DFT results

| crystal | space group | case | functional | work function [eV] |
|---|---|---|---|---|
| Ba3Ir2O9Y(10-10) surface | P6_3/mmc, hexagonal | top layer half a plane of Ba2Y2, then O | r2SCAN meta-GGA | 2.05 |